DFT results

According to DFT (LDA), intermetallic Ag₃Cu₃Pb₂ (Pmm2) has a density of states within about 0.2 eV of the Fermi level of 0.275 states/eV per atom.